Simulation summary

Formula, Space group, Method, Remark, Energy of mixing from GaP and AlP in the F-43m structure [meV/atom]
ordered Al0.5Ga0.5P, No. 115, GFN1-xTB (tight binding), -, -46.24
ordered Al0.75Ga0.25P, No. 215, LDA, doubtful: it includes the strain energy of another functional's geometry, 2.864